Computed values

AgBaS2SeY in No. 63 was studied in r2SCAN+rVV10 and r2SCAN, where its band center of the strongest IR absorption equals 157 1/cm, its intensity of the strongest infrared line equals 775 km/mol, its total IR intensity equals 1975 km/mol and its maximum polar-mode LO frequency ωLO equals 284 1/cm. Ba3CaRhO6 in R-3c was studied in r2SCAN, where its net magnetization equals 0.09 Bohr magnetons per atom. CaO6Ta2 in No. 200 was studied in r2SCAN, where its mean optical dielectric constant equals 4.89. Cs2RbAs in P63/mmc was studied in r2SCAN+rVV10, where its single-axis rms displacement u_rms (Cs, 298 K) equals 0.216 angstrom, its single-axis rms displacement u_rms (Rb, 298 K) equals 0.247 angstrom and its single-axis rms displacement u_rms (As, 298 K) equals 0.171 angstrom. Within r2SCAN, SrSnTeO6 in P312 is found to have an ω_max of 708 1/cm, an ωLO,max at Γ of 708 1/cm, a DOS-weighted average phonon frequency ωav of 374 1/cm, a Debye temp. (from avg. phonon frequency) of 717 K, a largest gap in the vibrational density of states (VDOS) of 82 1/cm and a ZPE of 69.5 meV/atom. Conduction-band electrons in B2MgO5Sr in No. 14 was studied in HSE06 + spin-orbit coupling, where its Seebeck coefficient at 600 K and a carrier concentration of 1e+18 cm⁻³ equals -493 μV K⁻¹, its Seebeck coefficient at 600 K and a carrier concentration of 1e+19 cm⁻³ equals -298 μV K⁻¹ and its Seebeck coefficient at 600 K and a carrier concentration of 1e+20 cm⁻³ equals -124 μV K⁻¹. Within r2SCAN, La6O12Ta in No. 148 is found to have a single-axis rms displacement u_rms (La, 298 K) of 0.079 angstrom, a single-axis rms displacement u_rms (Ta, 298 K) of 0.066 angstrom and a single-axis rms displacement u_rms (O, 298 K) of 0.093 angstrom. Cs2TeO3 in P321 was studied in r2SCAN and r2SCAN+rVV10, where its refractive index for light polarized perpendicular to the c axis equals 1.709 and its refractive index for polarisation parallel to the c-axis equals 1.672. Within r2SCAN+rVV10, As3OSr3Ta in No. 62 is found to have a mean vibrational wavenumber of the Sr sublattice of 117 1/cm, a mean vibrational wavenumber of the Ta sublattice of 159 1/cm, a mean vibrational wavenumber of the As sublattice of 151 1/cm and a mean vibrational wavenumber of the O sublattice of 427 1/cm. Electrons in Ag2Ta4O11 in R-3c was studied in HSE06 + spin-orbit coupling, where its Seebeck coefficient at 600 K and a carrier concentration of 1e+18 cm⁻³ equals -636 μV K⁻¹, its Seebeck coefficient at 600 K and a carrier concentration of 1e+19 cm⁻³ equals -441 μV K⁻¹, its Seebeck coefficient at 600 K and a carrier concentration of 1e+20 cm⁻³ equals -264 μV K⁻¹ and its Seebeck coefficient at 600 K and a carrier concentration of 1e+21 cm⁻³ equals -114 μV K⁻¹. cubic perovskite CdCl3Cs was studied in r2SCAN+rVV10, where its ω_max equals 301 1/cm, its ωLO,max at Γ equals 280 1/cm, its DOS-weighted average phonon frequency ωav equals 114 1/cm, its Debye temp. (from avg. phonon frequency) equals 219 K, its largest gap in the vibrational density of states (VDOS) equals 8 1/cm and its ZPE equals 21.2 meV/atom. BaPtSi3 in No. 107 was studied in PBEsol + spin-orbit coupling, where its bulk resistivity at room temperature equals 25.0 μΩ·cm. Within r2SCAN+rVV10, CuSr in No. 194 is found to have a mean vibrational wavenumber of the Sr sublattice of 93 1/cm and a mean vibrational wavenumber of the Cu sublattice of 126 1/cm. Within r2SCAN and HSE06, Y3GeO7 in C2221 is found to have a stiffness matrix element C11 of 246 GPa, a stiffness matrix element C12 of 87.1 GPa, a stiffness matrix element C13 of 121 GPa, a stiffness matrix element C22 of 259 GPa, a stiffness matrix element C23 of 127 GPa and a stiffness matrix element C33 of 284 GPa. Conduction-band electrons in NiP in No. 61 was studied in HSE06 + spin-orbit coupling, where its Seebeck coefficient at 900 K and a carrier concentration of 1e+18 cm⁻³ equals -5 μV K⁻¹, its Seebeck coefficient at 900 K and a carrier concentration of 1e+19 cm⁻³ equals -5 μV K⁻¹, its Seebeck coefficient at 900 K and a carrier concentration of 1e+20 cm⁻³ equals -6 μV K⁻¹ and its Seebeck coefficient at 900 K and a carrier concentration of 1e+21 cm⁻³ equals -14 μV K⁻¹. BiCaO5P in No. 2 was studied in r2SCAN, where its band center of the strongest IR absorption equals 1031 1/cm, its intensity of the strongest infrared line equals 1155 km/mol, its total IR intensity equals 6568 km/mol and its maximum polar-mode LO frequency ωLO equals 1116 1/cm. K2IrF6 in P-3m1 was studied in r2SCAN, where its single-axis rms displacement u_rms (K, 298 K) equals 0.148 angstrom, its single-axis rms displacement u_rms (Ir, 298 K) equals 0.111 angstrom and its single-axis rms displacement u_rms (F, 298 K) equals 0.159 angstrom. Within r2SCAN, BiIn2O8Ru in No. 65 (remark: may be too low, without LO-TO splitting) is found to have an ω_max of 742 1/cm. CaO6SbTa in No. 163 was studied in r2SCAN, where its single-axis rms displacement u_rms (Ca, 298 K) equals 0.088 angstrom, its single-axis rms displacement u_rms (Ta, 298 K) equals 0.075 angstrom, its single-axis rms displacement u_rms (Sb, 298 K) equals 0.068 angstrom and its single-axis rms displacement u_rms (O, 298 K) equals 0.085 angstrom. Within r2SCAN+rVV10 and HSE06, Mg3MnTe4 in Pmn21 is found to have a k²_max (thickness-shear mode) of 2.2 %, a highest transverse thin-film piezoelectric coefficient e31,f of 0.22 C/m2 and an energy harvesting figure of merit in the optimum orientation of 0.7 GPa. FeS4Zr2 in No. 8 was studied in r2SCAN and PBEsol+U (remark: signs depend on the cell's orientation), where its piezoelectric strain coefficient d31 equals -5.9 pC/N, its piezoelectric strain coefficient d32 equals 1.4 pC/N, its piezoelectric strain coefficient d33 equals 7.1 pC/N and its piezoelectric strain coefficient d35 equals -1.3 pC/N. Ca3Cl2Cu2O4 in No. 139 (at a temperature of 300 K) was studied in r2SCAN, where its lattice thermal conductivity (kL) equals 3.7 W m-1 K-1, its isotopically pure lattice thermal conductivity equals 3.7 W m-1 K-1, its lattice thermal conductivity at a crystallite size of 100 nm equals 3.2 W m-1 K-1, its phonon thermal diffusivity Dph equals 1.5 mm²/s, its isochoric heat capacity Cv equals 2.48 MJ/(m³ K) and its heat-capacity-weighted relative anharmonic linewidth (% of phonon frequency) equals 3.6. sulvanite-type Cu3S4Ta in No. 215 was studied in r2SCAN, where its single-axis rms displacement u_rms (Cu, 298 K) equals 0.122 angstrom, its single-axis rms displacement u_rms (Ta, 298 K) equals 0.077 angstrom and its single-axis rms displacement u_rms (S, 298 K) equals 0.098 angstrom. Within r2SCAN, melilite-type Be2Gd2GeO7 (at a temperature of 300 K) is found to have a lattice thermal conductivity (kL) of 6.0 W m-1 K-1, an isotopically pure lattice thermal conductivity of 6.1 W m-1 K-1, a lattice thermal conductivity at a crystallite size of 100 nm of 3.3 W m-1 K-1, a phonon thermal diffusivity Dph of 2.4 mm²/s, an isochoric heat capacity Cv of 2.56 MJ/(m³ K) and a heat-capacity-weighted relative anharmonic linewidth (% of phonon frequency) of 1.9. Within r2SCAN, Zn3InAlO6 in R3m (at 300 K) is found to have a phonon thermal conductivity along the a axis of 31 W m-1 K-1, a κL along b of 31 W m-1 K-1 and a LTC along the c-axis of 15 W m-1 K-1. Within r2SCAN + spin-orbit coupling, electrons in LiDyGe in P-62m (remark: The undoped crystal's own electrons and holes change the coefficient by 10 μV/K or more up to 10¹⁹ per cm³ at 300 K, up to 10²⁰ at 600 K and up to 10²⁰ at 900 K, and the second set's often at heavier doping and lower temperature too. Those values hang on the overlap, and on giving electrons and holes the same relaxation time. r2SCAN can close a real gap. In the DFT code and without spin-orbit coupling, HSE06 gives these bands no gap) is found to have a largest ratio of power factor to scattering time at room temperature of 4.6 ×10¹⁰ W/(m K² s), a largest ratio of power factor to scattering time at 600 K of 10 ×10¹⁰ W/(m K² s) and a largest ratio of power factor to scattering time at 900 K of 14 ×10¹⁰ W/(m K² s). Sc3RhAl3Si2 in P-62m was studied in r2SCAN, where its free-carrier plasma frequency equals 2.8 eV, its ⟨v_F²⟩^(1/2) equals 0.41 ×10⁶ m/s, its total DOS at the Fermi level (both spins) equals 0.30 per eV per atom, its EPC constant λ equals 0.29, its electron–phonon transport coupling constant λtr equals 0.31 and its phonon energy ħω where cumulative λtr(ω) reaches λtr/2 equals 23 meV. AuGeP in No. 5 was studied in HSE06 + spin-orbit coupling, where its largest principal value of the undoped σ/τ tensor at room temperature equals 4.3e-05 ×10¹⁸ per Ω m s, its largest principal value of the undoped σ/τ tensor at 600 K equals 0.037 ×10¹⁸ per Ω m s, its largest principal value of the undoped σ/τ tensor at 900 K equals 0.50 ×10¹⁸ per Ω m s, its electrical conductivity divided by relaxation time (undoped, second-best conducting axis, 300 K) equals 1.6e-05 ×10¹⁸ per Ω m s, its electrical conductivity divided by relaxation time (undoped, second-best conducting axis, 600 K) equals 0.015 ×10¹⁸ per Ω m s and its electrical conductivity divided by relaxation time (undoped, second-best conducting axis, 900 K) equals 0.21 ×10¹⁸ per Ω m s. Within r2SCAN, Hf2AlN MAX phase in P63/mmc is found to have an ω_max of 556 1/cm, a DOS-weighted average phonon frequency ωav of 259 1/cm, a Debye temp. (from avg. phonon frequency) of 497 K, a largest gap in the vibrational density of states (VDOS) of 121 1/cm, a ZPE of 48.2 meV/atom and a constant-volume specific heat (Cv, 298 K) of 0.214 kJ/(kg K). Holes in LiLaP4O12 in C2/c was studied in r2SCAN + spin-orbit coupling (remark: The holes are so heavy that they may hop rather than move in bands, which the calculation assumes), where its Seebeck coefficient at room temperature and a carrier concentration of 1e+18 cm⁻³ equals 819 μV K⁻¹, its Seebeck coefficient at room temperature and a carrier concentration of 1e+19 cm⁻³ equals 621 μV K⁻¹, its Seebeck coefficient at room temperature and a carrier concentration of 1e+20 cm⁻³ equals 422 μV K⁻¹ and its Seebeck coefficient at room temperature and a carrier concentration of 1e+21 cm⁻³ equals 224 μV K⁻¹. LiN3Si2 in No. 36 was studied in r2SCAN, where its calculated minimum direct energy gap equals 6.20 eV. Cu2BeSiSe4 in I-42m (at 600 K) was studied in r2SCAN, where its lattice thermal conductivity (kL) equals 3.6 W m-1 K-1, its isotopically pure lattice thermal conductivity equals 3.6 W m-1 K-1, its lattice thermal conductivity at a crystallite size of 100 nm equals 2.3 W m-1 K-1, its phonon thermal diffusivity Dph equals 1.8 mm²/s, its isochoric heat capacity Cv equals 2.04 MJ/(m³ K) and its heat-capacity-weighted relative anharmonic linewidth (% of phonon frequency) equals 3.7.